Computed values

Within DFT (PBEsol), TaAlN₂ (space group P3m1, #156) is found to have a second-order elastic constant C13 of 163.2 GPa, a second-order elastic constant C33 of 419.8 GPa, a second-order elastic constant C44 of 46.30 GPa, an isotropic Poisson ratio (VRH) of 0.346, a polycrystalline longitudinal sound velocity of 6.127 km/s and a transverse elastic wave velocity in the polycrystal of 2.971 km/s.